formula & symmetry & system & method & net magnetic moment [μB/atom] \\
\hline
tetragonal FeSiAl & I4mm, No. 107 & - & PBEsol & 0.3 \\
cubic TiCoPtAl & F-43m, No. 216 & -1.2% uniaxial strain parallel to [001] & r2SCAN+rVV10 & 0.5 \\